Computed values

r2SCAN ΔSCF on r2SCAN+rVV10 geometries run on silanol-terminated SiO₂ (α-cristobalite, (101) face) with 4.9 single ≡Si–OH sites per nm², C atom (in C12H15HfS; bonded to H, 2 C and Hf; one of 8 alike) of the adsorbed product of the step O-Hf(MeCp)2(OMe)* + H2S → O-Hf(MeCp)2(SH)* + MeOH (earlier: Hf(MeCp)2Me(OMe) binds at O-H and loses Me as CH4), 0.61 nm⁻² coverage (remark: not checked against measurements; the product may have lower forms) finished: core-level C 1s binding-energy shift (relative to C bonded to H, 2 C and Hf in gaseous Hf(MeCp)2Me(OMe), 1.42, 1.42 and 2.50 Å from its heavy neighbours) = 0.44 eV, initial-state part of the C 1s shift (relative to C bonded to H, 2 C and Hf in gaseous Hf(MeCp)2Me(OMe), 1.42, 1.42 and 2.50 Å from its heavy neighbours) = 1.01 eV, final-state (screening) part of the C 1s shift (relative to C bonded to H, 2 C and Hf in gaseous Hf(MeCp)2Me(OMe), 1.42, 1.42 and 2.50 Å from its heavy neighbours) = -0.57 eV